Calculated properties

Calculations on the V_Co–F complex in cobalt disilicide (Fm-3m) with PBEsol on rescaled r²SCAN geometries (remark: not checked against measurements) yield a log10 of the vacancy concentration per host atom required to trap 50% of the F at 100 °C of -15.7, a log10 of the vacancy concentration per host atom required to trap 50% of the F at 400 °C of -8.7 and a log10 of the vacancy concentration per host atom required to trap 50% of the F at 800 °C of -5.4.